Calculated properties

compound  system  functional  remark  result
SiBrN(CH₃)₂(ads) → SiN(CH₃)₂(ads) + Br(ads) on Si-terminated tetragonal MoSi₂(112)  -  RPBE//rev-vdW-DF2  -  activation barrier relative to the adsorbed reactant 0.25 eV
dissociation of adsorbed CN into C and N adatoms on the Si-terminated Mo₃Si(110) surface  -  r2SCAN+rVV10//rev-vdW-DF2  the same calculation in rev-vdW-DF2 missed its lab check; the barrier may be too low, as DFT didn't follow the whole path  activation barrier relative to the adsorbed reactant 1.23 eV
reaction MoCpN* → MoN* + (Cp)* on Mo(110)  -  RPBE//rev-vdW-DF2  -  activation barrier relative to the adsorbed reactant 0.91 eV
reaction Ru(C2H5)Cp(CO)2* → Ru(CH3CH)Cp(CO)2* + H* on Ru(0001) precovered with 7.5 H per nm²  1.59 nm² cell  optB88-vdW//rev-vdW-DF2  the same calculation in rev-vdW-DF2 missed its lab check on clean surfaces' barriers  activation barrier relative to the adsorbed reactant 0.33 eV; TS energy vs. gas-phase reactant -2.11 eV; TS energy shift, covered minus clean surface, gas-referenced 0.18 eV
CHCH(O)CHC(a) → CCHCH(C)O(a) + H(a) on the Ir(111) facet  -  rev-vdW-DF2  this method missed its lab check  activation barrier relative to the adsorbed reactant 0.58 eV
cyclo[C(CH₂CH₃)(SiH)CHCHCHCH](a) → cyclo[C(CH₂CH₃)(Si)CHCHCHCH](a) + H(a) step on a NiSi₂(111) slab with Si termination  -  rev-vdW-DF2  this method missed its lab check  activation barrier relative to the adsorbed reactant 0.97 eV
CH₂CHCH₂O(a) → CH₂CHCH₂(a) + O(a) on the Rh(111) facet  -  rev-vdW-DF2  this method missed its lab check  activation barrier relative to the adsorbed reactant 0.71 eV
surface reaction AlH₃(N(CH₃)₃)(ads) → AlH₃(ads) + N(CH₃)₃(ads) on Al₃Ta(110) with Al termination  -  RPBE//rev-vdW-DF2  -  activation barrier relative to the adsorbed reactant 0.46 eV; TS energy vs. gas-phase reactant -0.30 eV
HCN* → CH* + N* on the Si-terminated Mo₅Si₃(110) surface  -  RPBE//rev-vdW-DF2  -  activation barrier relative to the adsorbed reactant 0.88 eV; TS energy vs. gas-phase reactant 0.02 eV
SiClI(ads) → SiI(ads) + Cl(ads) on Si-terminated tetragonal WSi₂(112)  -  r2SCAN+rVV10//rev-vdW-DF2  the same calculation in rev-vdW-DF2 missed its lab check  activation barrier relative to the adsorbed reactant 0.36 eV
the reaction CH3OH* → CH3* + OH* on Al/Sc-terminated Al3Sc(111)  -  optB88-vdW//rev-vdW-DF2  the same calculation in rev-vdW-DF2 missed its lab check  activation barrier relative to the adsorbed reactant 1.05 eV; TS energy vs. gas-phase reactant 0.12 eV
WOCl₄(a) → WCl₄(a) + O(a) on the W(110) facet  -  r2SCAN+rVV10//rev-vdW-DF2  the same calculation in rev-vdW-DF2 missed its lab check; it probably has a faster way to split  activation barrier relative to the adsorbed reactant 0.22 eV; TS energy vs. gas-phase reactant -5.10 eV